A Ga atom (bonded to 4 O at 1.80 to 1.89 Å) (the higher in coupling of 2 such) in amorphous InGaZnO4 cooled from the melt at 270 K/ps (defect-free, quenched sample 8) was studied in r2SCAN meta-GGA (remark: such values missed their lab check; a learned potential made the glass), where its ⁷¹Ga C_Q equals -12.5 MHz and its EFG asymmetry parameter η equals 0.81.